Computed values

Within SCAN, MgGeS₃ (C2/c, no. 15) is found to have an electron effective mass m* of 0.37 m₀.